Relaxed structures from a DFT study of the aqueous cleavage of the Si-O bond of Si(OSiH3)(OH)2-OSiH3 (a cluster model of SiO2) by HF2⁻; no further explicit waters

They can include metastable forms and fragments. Learned potentials proposed many of the starting structures.

The reactants' complex (2 F, 9 H, 4 O and 3 Si atoms, charge -1, singlet), relaxed in B3LYP-D4 in a continuum of water:
18
pbc="F F F"
O -0.843 -1.552 0.308
Si -0.029 -0.169 0.595
O -0.566 0.618 1.915
O 1.525 -0.563 0.841
Si 3.102 -0.337 0.423
O -0.12 0.827 -0.698
Si -0.107 0.928 -2.341
F -3.195 0.572 2.06
F -3.432 -1.23 0.677
H -1.831 -1.522 0.389
H -1.548 0.682 2.038
H 3.675 -1.637 0.006
H 3.193 0.633 -0.695
H 3.84 0.181 1.598
H 0.153 2.338 -2.711
H -1.42 0.503 -2.882
H 0.958 0.058 -2.897
H -3.357 -0.328 1.373

The products' complex (2 F, 9 H, 4 O and 3 Si atoms, charge -1, singlet), relaxed in B3LYP-D4 in a continuum of water:
18
pbc="F F F"
O 0.127 0.798 -0.996
Si 0.448 0.711 0.593
O 0.947 -0.729 1.109
O 1.509 1.867 0.966
Si 2.841 2.377 1.789
O -1.209 -1.417 -1.724
Si -2.855 -1.494 -1.822
F 0.017 -2.722 -0.03
F -0.916 1.093 1.383
H -0.389 0.039 -1.38
H 0.579 -1.582 0.668
H 2.418 2.998 3.066
H 3.735 1.227 2.064
H 3.543 3.376 0.952
H -3.303 -2.843 -2.256
H -3.282 -0.486 -2.821
H -3.49 -1.188 -0.513
H -0.721 -2.025 -1.047

An intermediate (2 F, 9 H, 4 O and 3 Si atoms, charge -1, singlet), relaxed in B3LYP-D4 in a continuum of water:
18
pbc="F F F"
O 1.772 0.926 0.908
Si 0.13 0.764 0.253
O -0.129 2.398 0.521
O -0.171 -0.405 1.404
Si -1.457 -1.38 1.718
O 0.696 0.268 -1.239
Si -0.047 -0.187 -2.635
F 3.141 -1.006 1.298
F -1.53 0.611 -0.324
H 2.305 1.602 0.465
H -1.005 2.693 0.234
H -1.81 -2.224 0.55
H -2.65 -0.607 2.143
H -1.054 -2.27 2.836
H 1.028 -0.522 -3.602
H -0.869 0.907 -3.209
H -0.898 -1.387 -2.444
H 2.55 -0.181 1.123
